Calculated properties

Q: What does DFT-r2SCAN give for Ni$_4$PdAg$_3$ (Fmmm)?
A: The magnetic moment is 0.33 μB per atom.